Formula  Space group  Method  Remark  Atomic volume [A^3/atom]
InCuO  Cmme  r2SCAN  doubtful: it relaxed to a cell whose proportions differ from the given one's by over 8%  17.8